First-principles data

When RuPd2Al3 [P4/mmm] is calculated with DFT-r2SCAN, the ħω_p is 5.74 eV, the rms Fermi velocity ⟨v_F²⟩^(1/2) is 8.26 ×10⁵ m/s, the electrical resistivity times electron MFP is 12.8 ×10⁻¹⁶ Ω m², the plasma frequency along the direction where it is lowest is 3.94 eV, the maximum plasma frequency is 6.45 eV and the ρλ along the most favorable axis is 10.0 ×10⁻¹⁶ Ω m².
We ran DFT-HSE06 on triclinic KPu(SO4)2 [P-1] and found that its calculated Eg^dir is 3.58 eV.
We ran DFT-r2SCAN on Ca4Cu2Zn3 [C2/m] and found that its ρλ along the worst axis is 27.2 ×10⁻¹⁶ Ω m².
When Sr3Ga4Sn4 [Immm] is calculated with DFT-r2SCAN, the calculated band-gap energy (incl. SOC) is 0.00 eV.